Computed values

GaAlO3 in Cm, -3% biaxial strain in the (010) plane | PBE | effective mass of electrons: 0.32 mₑ
Ag5CuSn2 in No. 6, (001)-plane biaxial strain: +0.8% | r2SCAN | unit cell dimension a: 5.108 angstrom | lattice parameter b: 4.764 angstrom | c-axis length: 5.972 angstrom | calculated density: 9.600 g cm⁻³ | avg. NN distance r_NN: 2.884 angstrom | shortest Ag nearest-neighbour distance: 2.838 angstrom
Na2SnMoO6 in R-3 | SCAN | orientationally averaged effective hole mass (harmonic average): 3.084 mₑ
Ga2AlN3 in No. 156, +3% uniaxial strain parallel to [11-20] | PW91 | orientationally averaged effective hole mass (harmonic average): 0.448 mₑ | total energy per atom referenced to zero strain: 8.258 meV per atom | tension-positive uniaxial stress: 7.537 GPa